tetragonal MgCdZn2S4 (I-42m, no. 121) was studied in vdW-DF2, where its calculated Eg equals 1.65 eV.